Calculated properties

tetragonal Fe5Co4Ni (P4/mmm), under biaxial strain of -1% in the (001) plane; PBEsol; volume 10.9 Å³/atom
rhombohedral Zn2SnGeO6 (R3); r2SCAN; volume 10.4 Å³/atom